Calculations on Ni at the Σ11 (113)[1-10] symmetric tilt grain boundary in bcc Mo (substituting for Mo, 1.01 solute atoms per nm²) with r²SCAN yield a d_min(Ni-Mo) of 2.42 Å, a Bader charge on the nickel solute of -0.75 e and an expansion normal to the boundary relative to the clean boundary of -0.06 Å.